Simulation summary

At the optB88-vdW//r2SCAN+rVV10 level, the reaction O-H* + Ru(EtCp)2 → O-Ru(EtCp)* + EtCpH (Ru(EtCp)2 = bis(ethylcyclopentadienyl)ruthenium) at a full inhibitor layer of (dimethylamino)dimethyl(3,3,3-trifluoropropyl)silane (bound by SiMe2(C2H4CF3)(NMe2) + H* → SiC5H10F3* + C2H7N; 2.1 per nm²) on a-SiO2 with a surface OH coverage of 4.1 per nm² (in-plane cell area 1.45 nm²) (remark: not checked against measurements; one patch of a glass that a learned potential made; the slab has a lower form) shows a reaction energy from the separated reactants to the adsorbed products of 0.87 eV.
According to optB88-vdW//r2SCAN+rVV10, tricarbonyl(trimethylenemethane)ruthenium adsorbed on a full inhibitor layer of benzoic acid (bound by PhCOOH → C7H5O2* + ½ H2; 5.6 per nm²) on pristine (100) surface of TiN (in-plane cell area 1.78 nm²) (remark: not checked against measurements) has a non-dissociative adsorption energy (negative if bound) of -0.53 eV.
According to rev-vdW-DF2//r2SCAN+rVV10, the reaction HfCl4 → HfCl4* (between the inhibitors) at a full inhibitor layer of butyltrihydroxysilane (bound by Si(nBu)(OH)3 → SiC4H11O3* + ½ H2; 5.1 per nm²), less one molecule per cell, on bare Ru(0001) slab (in-plane cell area 1.57 nm²) (remark: not checked against measurements; the reference layer relaxed to a lower form) has a reaction energy from the separated reactants to the adsorbed products of -1.36 eV.
According to r2SCAN+rVV10, SiH3Cl adsorbed on amorphous HfO2 with 6.7 OH per nm² (1.19 nm² cell) (remark: one patch of a glass that a learned potential made) has a dipole moment change per cell upon adsorption (positive end outward = positive) of -0.61 e Å, a ZPVE contribution to the adsorption energy of 0.06 eV and an adsorption entropy from harmonic vibrational frequencies at 250 °C and 1 bar of -171 J/(mol K).